First-principles data

| compound | space group | theory | result |
|---|---|---|---|
| PrCdGa | P-62m | r²SCAN | imaginary dielectric function ε2 (interband only) at 0.5 eV 28; imaginary dielectric function ε2 (interband only) at 0.75 eV 38; imaginary dielectric function ε2 (interband only) at 1 eV 40; imaginary dielectric function ε2 (interband only) at 1.25 eV 37; imaginary dielectric function ε2 (interband only) at 1.5 eV 30; imaginary dielectric function ε2 (interband only) at 2 eV 29 |
| Sc2SbTe | R-3m | r2SCAN+rVV10 | imaginary dielectric function ε2 (interband only) at 3 eV 9.6; imaginary dielectric function ε2 (interband only) at 5 eV 7.5 |
| Ba3Ga2 | C2/c, No. 15 | r²SCAN | imaginary dielectric function ε2 (interband only) at 0.5 eV 32; imaginary dielectric function ε2 (interband only) at 0.75 eV 27; imaginary dielectric function ε2 (interband only) at 1 eV 28; imaginary dielectric function ε2 (interband only) at 1.25 eV 28; imaginary dielectric function ε2 (interband only) at 1.5 eV 21; imaginary dielectric function ε2 (interband only) at 2 eV 13 |
| Sb2Te | Cmcm | r2SCAN+rVV10 | imaginary dielectric function ε2 (interband only) at 3 eV 4.0; imaginary dielectric function ε2 (interband only) at 5 eV 1.2 |
| Ge4MgRh | I4/mcm, No. 140 | r²SCAN | imaginary dielectric function ε2 (interband only) at 0.5 eV 75; imaginary dielectric function ε2 (interband only) at 0.75 eV 41; imaginary dielectric function ε2 (interband only) at 1 eV 33; imaginary dielectric function ε2 (interband only) at 1.25 eV 30; imaginary dielectric function ε2 (interband only) at 1.5 eV 27; imaginary dielectric function ε2 (interband only) at 2 eV 23 |
| HfMg3Zr3 | P6_3/m, No. 176 | r²SCAN | imaginary dielectric function ε2 (interband only) at 0.5 eV 58; imaginary dielectric function ε2 (interband only) at 0.75 eV 60; imaginary dielectric function ε2 (interband only) at 1 eV 48; imaginary dielectric function ε2 (interband only) at 1.25 eV 36; imaginary dielectric function ε2 (interband only) at 1.5 eV 30; imaginary dielectric function ε2 (interband only) at 2 eV 22 |
| Ti6Sb2S | P-62m | r²SCAN | imaginary dielectric function ε2 (interband only) at 3 eV 13; imaginary dielectric function ε2 (interband only) at 5 eV 11 |
| LaMoN3 | P4mm, No. 99 | r²SCAN | imaginary dielectric function ε2 (interband only) at 0.5 eV 4.3; imaginary dielectric function ε2 (interband only) at 0.75 eV 4.5; imaginary dielectric function ε2 (interband only) at 1 eV 5.3; imaginary dielectric function ε2 (interband only) at 1.25 eV 5.0; imaginary dielectric function ε2 (interband only) at 1.5 eV 3.9; imaginary dielectric function ε2 (interband only) at 2 eV 3.4 |
| BaHfPt | P4/nmm, No. 129 | r²SCAN | imaginary dielectric function ε2 (interband only) at 3 eV 12; imaginary dielectric function ε2 (interband only) at 5 eV 7.9 |
| CaIn2Mg6 | P4/mmm, No. 123 | r²SCAN | imaginary dielectric function ε2 (interband only) at 0.5 eV 75; imaginary dielectric function ε2 (interband only) at 0.75 eV 67; imaginary dielectric function ε2 (interband only) at 1 eV 52; imaginary dielectric function ε2 (interband only) at 1.25 eV 37; imaginary dielectric function ε2 (interband only) at 1.5 eV 35; imaginary dielectric function ε2 (interband only) at 2 eV 18 |
| Ni4SnU | F-43m, No. 216 | r²SCAN | imaginary dielectric function ε2 (interband only) at 3 eV 20; imaginary dielectric function ε2 (interband only) at 5 eV 12 |
| Bi | C2/m | r2SCAN+rVV10 | imaginary dielectric function ε2 (interband only) at 3 eV 7.9; imaginary dielectric function ε2 (interband only) at 5 eV 3.6 |
| GeNb3Ru4 | R-3m, No. 166 | r²SCAN | imaginary dielectric function ε2 (interband only) at 3 eV 29; imaginary dielectric function ε2 (interband only) at 5 eV 16 |
| Bi3In2La | Cmmm, No. 65 | r2SCAN+rVV10 | imaginary dielectric function ε2 (interband only) at 0.5 eV 125; imaginary dielectric function ε2 (interband only) at 0.75 eV 89; imaginary dielectric function ε2 (interband only) at 1 eV 67; imaginary dielectric function ε2 (interband only) at 1.25 eV 55; imaginary dielectric function ε2 (interband only) at 1.5 eV 39; imaginary dielectric function ε2 (interband only) at 2 eV 24 |
| HfMgPt2 | Cmcm, No. 63 | r²SCAN | imaginary dielectric function ε2 (interband only) at 3 eV 6.8; imaginary dielectric function ε2 (interband only) at 5 eV 11 |
| Al3AuTa2 | P6_3/mmc, No. 194 | r²SCAN | imaginary dielectric function ε2 (interband only) at 0.5 eV 46; imaginary dielectric function ε2 (interband only) at 0.75 eV 45; imaginary dielectric function ε2 (interband only) at 1 eV 35; imaginary dielectric function ε2 (interband only) at 1.25 eV 31; imaginary dielectric function ε2 (interband only) at 1.5 eV 22; imaginary dielectric function ε2 (interband only) at 2 eV 23 |
| ordered ScMg0.5Zn1.5 | P-3m1, No. 164 | r²SCAN | imaginary dielectric function ε2 (interband only) at 3 eV 13; imaginary dielectric function ε2 (interband only) at 5 eV 7.7 |
| Lu3Os4Si13 | Pm-3n, No. 223 | r²SCAN | imaginary dielectric function ε2 (interband only) at 0.5 eV 31; imaginary dielectric function ε2 (interband only) at 0.75 eV 26; imaginary dielectric function ε2 (interband only) at 1 eV 19; imaginary dielectric function ε2 (interband only) at 1.25 eV 15; imaginary dielectric function ε2 (interband only) at 1.5 eV 14; imaginary dielectric function ε2 (interband only) at 2 eV 20 |
| Ba4ClPt2 | R-3m, No. 166 | r2SCAN+rVV10 | imaginary dielectric function ε2 (interband only) at 3 eV 3.7; imaginary dielectric function ε2 (interband only) at 5 eV 3.3 |
| MnRuV | I4mm, No. 107 | r²SCAN | imaginary dielectric function ε2 (interband only) at 0.5 eV 32; imaginary dielectric function ε2 (interband only) at 0.75 eV 30; imaginary dielectric function ε2 (interband only) at 1 eV 27; imaginary dielectric function ε2 (interband only) at 1.25 eV 34; imaginary dielectric function ε2 (interband only) at 1.5 eV 39; imaginary dielectric function ε2 (interband only) at 2 eV 37 |
| Y2AgZnAs2O2 | P-4m2 | r²SCAN | imaginary dielectric function ε2 (interband only) at 3 eV 1.7; imaginary dielectric function ε2 (interband only) at 5 eV 11 |
| Y8NSe3S3 | R-3m | r²SCAN | imaginary dielectric function ε2 (interband only) at 3 eV 4.2; imaginary dielectric function ε2 (interband only) at 5 eV 5.7 |
| InNi2Ti | P4/mmm, No. 123 | r²SCAN | imaginary dielectric function ε2 (interband only) at 0.5 eV 18; imaginary dielectric function ε2 (interband only) at 0.75 eV 32; imaginary dielectric function ε2 (interband only) at 1 eV 28; imaginary dielectric function ε2 (interband only) at 1.25 eV 21; imaginary dielectric function ε2 (interband only) at 1.5 eV 20; imaginary dielectric function ε2 (interband only) at 2 eV 19 |
| Mo2S3 | P2_1/m, No. 11 | r²SCAN | imaginary dielectric function ε2 (interband only) at 3 eV 12; imaginary dielectric function ε2 (interband only) at 5 eV 12 |